Simulation summary

Task: estimate the DFT-r2SCAN result for SnKSb [P6_3mc].
Answer: electronic permittivity by r2SCAN 9.82

Q: What does rev-vdW-DF2 give for RhSBr [Pmmn]?
A: The volume is 22 Å³ per atom.

Q: What does DFT (LDA) give for Ba3P [C2/m]?
A: The density is 3.85 g/cm³, the energy above competing phases is 78 meV/atom and the states at Fermi level is 1.19 per eV per atom.

Task: estimate the r²SCAN+U result for MoCuBa2O6 [Cmc2_1].
Answer: density 6.46 g/cm³ and energy above competing phases 24 meV/atom

Task: estimate the DFT-r2SCAN result for Al4Gd4O11 [Pm].
Answer: density 7.36 g/cm³, energy above competing phases 75 meV/atom and cohesive energy 6.65 eV/atom

Q: What does DFT-r2SCAN give for PbSi2O6 [P4_2/mnm]?
A: The electronic permittivity by r2SCAN is 4.26.

Q: What does DFT-r2SCAN give for PtMnBiO5 [Pbam]?
A: The net magnetic moment is 0.0 μB per atom.

Q: What does DFT-HSE06 give for orthorhombic ZnCu2GeS4?
A: The net magnetic moment is 0.0 μB per atom.

Task: estimate the DFT-r2SCAN result for Nb3P [I-4].
Answer: density 7.80 g/cm³, energy above competing phases 28 meV/atom, cohesive energy 6.37 eV/atom and states at Fermi level 0.65 per eV per atom
In the lab, Nb3P (P42/n) shows a density of 7.875 g/cm³ (X-ray).

Task: estimate the DFT-r2SCAN result for La6Ni6P16S [R3m].
Answer: density 5.37 g/cm³, energy above competing phases 71 meV/atom, cohesive energy 4.77 eV/atom and states at Fermi level 0.13 per eV per atom

Q: What does r²SCAN with the coupling to phonons give for BeCo3Ti3B2 [P-62m] (spin-orbit: if heavy)?
A: The Sommerfeld coefficient γ in r2SCAN, with any correction for spin-orbit coupling is 9.58 mJ/(mol K²).

Q: What does DFT-r2SCAN give for the pyrite-type RuO2 (221) surface?
A: The surface energy is 1.7 J/m².